Calculated properties

At the binary-encounter-Bethe (BEB) theory on G0W0 levels//ωB97X-D3(BJ) level, gaseous GeMeF (name: fluoro(methyl)germanium) (remark: not checked against measurements) shows an energy of the electron-impact ionisation cross-section maximum of 76 eV.
At the binary-encounter-Bethe (BEB) theory on G0W0 levels//ωB97X-D3(BJ) level, gaseous InMeF2 (name: difluoro(methyl)indium) (remark: not checked against measurements) shows an energy of the electron-impact ionisation cross-section maximum of 99 eV.